Simulation summary

When Ag2CdSnTe4 [I-42m] is calculated with r²SCAN0, the theoretical bandgap energy is 1.37 eV.

When Ti4Pt4Pb3Si [Amm2] (on the lattice of Ti4Pt4Ge3Si) is calculated with DFT-r2SCAN, the average nearest-neighbor distance is 2.502 Å and the average of the 4 shortest interatomic distances from the Pb site is 2.621 Å.